| crystal | space group | case | method | remark | result |
|---|---|---|---|---|---|
| HCl-adsorbed a-HfO2 (7.5 HCl/nm², initially bare surface) | - | removal of one surface atom as HfCl4(g), periodic surface cell, 1.20 nm² in area | HSE06//r2SCAN+rVV10 | not checked against measurements; a rebuilt layer, which a real surface needn't reach; an upper bound; one patch of a glass that a learned potential made | lowest-energy removal cost among the sites examined, any ligands taken off the surface 1.31 eV |
| initially bare rutile SnO2(110), after replacing 4.7 O per nm² by S | - | reaction O(surface) + H2S(g) → S(surface) + H2O(g), periodic surface cell, 1.29 nm² in area | HSE06//r2SCAN+rVV10 | not checked against measurements; sensitive to the slab's thickness | mean ΔE_rxn from zero up to this coverage -0.55 eV; avg. reaction energy, initial coverage 3.1 nm⁻², final coverage as stated -0.53 eV |
| HfZrO4 | Pc | Al on Hf's site next to F on O's site, polar orthorhombic phase, Hf and Zr in alternate (001) planes, charge -2, on the O site with 2 Hf at 2.04 to 2.13 Å and 1 Zr at 2.17 Å | r2SCAN | such values missed their lab check | defect-induced change in the 1s binding energy of one oxygen atom 2.1 Å from the center of the defect (initial-state model, relative to the perfect crystal) -0.43 eV; defect-induced change in the 1s binding energy of one oxygen atom 2.2 Å from the center of the defect (initial-state model, relative to the perfect crystal) -0.41 eV; defect-induced change in the 1s binding energy of one oxygen atom 2.3 Å from the center of the defect (initial-state model, relative to the perfect crystal) -0.49 eV; defect-induced change in the 1s binding energy of one oxygen atom 2.5 Å from the center of the defect (initial-state model, relative to the perfect crystal) -0.50 eV; defect-induced change in the 1s binding energy of one oxygen atom 2.7 Å from the center of the defect (initial-state model, relative to the perfect crystal) -0.75 eV; initial-state ΔEB(O 1s), defective minus perfect crystal, for a single atom 2.9 Å from the defect centre (lower signed value of 2 site types there) -0.29 eV |
| short-circuited metal-insulator-metal stack of hexagonal wurtzite Al0.67Sc0.33N(0001) with IrO2-terminated SrIrO3(001) on both sides | - | 8 cation planes thick, ordered alloy with zigzag chains of the rarer cation, cubic perovskite SrIrO3 strained to fit the film, single domain, polarity named as it started, at the interface that the polarization points away from | r2SCAN+rVV10 | not checked against measurements; the electrode is strained by up to 5.1%; the film didn't stay uniform, so its phase and any polarization are only the starting ones; an electrode reconstructed; an interface reacted; the film reconstructed here | Al(film)–O(electrode) contacts per unit interface area 4.8 per nm²; smallest interatomic separation between film-side Al and electrode-side O 1.74 angstrom; average Al(film)–O(electrode) contact distance 1.78 angstrom; N(film)–Ir(electrode) contacts per unit interface area 10.9 per nm²; smallest interatomic separation between film-side N and electrode-side Ir 1.82 angstrom; average N(film)–Ir(electrode) contact distance 2.05 angstrom |
| reaction Co(iPr-dad)2* → Co(iPr-dad)* + iPr-dad* on Co/Si-terminated CoSi(100) precovered with 15.4 Si per nm² | - | 1.56 nm² cell, iPr-dad: 1,4-diisopropyl-1,4-diazabutadiene | harmonic transition-state theory on RPBE//rev-vdW-DF2 | the surface itself rearranges; the layer rearranges into a higher form than its reference, and a lower one may exist; an adsorbed state may be short-lived; the barrier may be far too high, as the path may not begin at the reactant's lowest pose; the layer is metastable; only an estimate, as no saddle converged | lg(k_rev/s⁻¹) at 300 °C, site-normalised, unit coverages -20.4 |
| alpha-Al2O3 | R-3c | Ge on Al's site next to N on O's site, charge -1, spin 1/2, about C1 symmetry, nucleus: Al with 6 O at 1.82 to 1.99 Å, 3.59 Å from the atom with the most spin | HSE06 | this charge is never the stable one; the isotropic part lacks core polarization | ²⁷Al Fermi contact coupling A_iso 8.67 MHz; axial part b of the aluminum-27 hyperfine interaction (A∥ = A_iso + 2b) 0.67 MHz |
| gaseous SnMe3 | - | name: trimethyltin | binary-encounter-Bethe (BEB) theory on G0W0 levels//ωB97X-D3(BJ) | not checked against measurements | total ionization cross section at an incident electron energy of 8 eV 0.0944 Å²; total ionization cross section at an incident electron energy of 10 eV 0.496 Å²; total ionization cross section at an incident electron energy of 12 eV 1.39 Å²; total ionization cross section at an incident electron energy of 15 eV 3.03 Å²; total ionization cross section at an incident electron energy of 20 eV 6.65 Å²; total ionization cross section at an incident electron energy of 30 eV 11.3 Å² |
| clean platinum (111) surface | - | ordered monolayer of the sulfonic acid C10H5F17O3S (R-SO3H → RSO3* + ½ H2, R = 1H,1H,2H,2H-perfluorodecyl), coverage 3.75 molecules nm⁻², 1 per surface cell | r2SCAN+rVV10 on rev-vdW-DF2 geometries | this kind of calculation missed its lab check; such changes were mostly too negative; includes a rearrangement of the surface | work function change upon coating -0.54 eV |